{"compound": "Hf4ZrCN4", "space_group": "R3m", "method": "PET-OMat-S (machine-learned potential)", "C44 [GPa]": 164.6, "Poisson's ratio (Voigt–Reuss–Hill average)": 0.249, "polycrystalline longitudinal sound velocity [km/s]": 5.976, "shear sound speed (polycrystalline) [km/s]": 3.456, "Debye temperature derived from elastic moduli [K]": 499.6}
{"compound": "CoPtNi2Si4", "space_group": "Pm", "system": "+1% biaxial strain in the (010) plane", "method": "PET-OMat-S (machine-learned potential)", "ΔE vs. the undeformed cell [meV/atom]": 0.994, "mean biaxial stress (tension positive) [GPa]": 1.262}
{"compound": "bismuth iron aluminum oxide Bi2FeAlO6", "space_group": "#123", "system": "under 6 GPa", "method": "PBE", "cell volume per atom [Å3/atom]": 10.8}
{"compound": "zirconium rhodium bismuth antimonide Zr2Rh2BiSb", "space_group": "#160", "system": "uniaxial [0001] strain of +1%", "method": "PBE", "lattice parameter a [angstrom]": 4.497, "lattice parameter c [angstrom]": 22.38, "theoretical density [g/cm^3]": 9.141, "average nearest-neighbor distance [angstrom]": 2.741, "shortest Bi–neighbor distance in the first coordination shell [angstrom]": 2.786, "longest Bi–X distance (X = first-shell neighbor) [angstrom]": 2.824}
{"compound": "W4Se5Te3", "space_group": "Cm", "method": "PET-OMAD-S+D3(BJ) (machine-learned potential)", "formation energy from the elements [eV per atom]": -0.36}
{"compound": "Ba2FeTaO6", "space_group": "P4/mmm", "method": "r²SCAN", "remark": "not the ground state", "cell volume per atom [Å3/atom]": 13.5}
{"compound": "epsilon-iron", "method": "r2SCAN+rVV10", "average DOS within approximately ±0.2 eV of the Fermi level [states/eV per atom]": 1.164, "mean Fermi speed [10⁵ m/s]": 3.829}
{"compound": "Cd7S3Se2Te2", "space_group": "#44", "system": "biaxially strained by +1% in the (010) plane, cell otherwise fixed", "method": "PBE", "average nearest-neighbor distance [angstrom]": 2.655, "shortest S–neighbor distance in the first coordination shell [angstrom]": 2.586, "longest S–X distance (X = first-shell neighbor) [angstrom]": 2.642}
{"compound": "Ag-In-Bi compound AgInBi", "space_group": "#44", "method": "SCAN", "remark": "doubtful: it includes the strain energy of another functional's geometry", "formation energy from the elements [eV per atom]": 0.16}
{"compound": "V-Au-Sn compound V17Au3Sn6", "space_group": "#157", "method": "PBE", "formation energy from the elements [eV per atom]": 0.07}
{"compound": "Ti-W compound TiW", "space_group": "#65", "method": "PBE", "cell volume per atom [Å3/atom]": 16.2}
{"compound": "CdZnW2O8", "space_group": "P2", "system": "+1.5% biaxial strain in the (010) plane", "method": "PET-OMat-S (machine-learned potential)", "ΔE vs. the undeformed cell [meV/atom]": 3.481, "mean biaxial stress (tension positive) [GPa]": 2.954}